First-principles data

## film of α-Al(110) on trigonal Li₂ZrF₆(10-10)
r2SCAN+rVV10 results
remark: this method failed a lab check: work of separation
separation work: 0.219 J m-2